Computed values

PBE+D3(BJ) predicts that In2SbI [P63mc] (+1% biaxial strain in the (0001) plane) has a volume of 40.6 Å³/atom.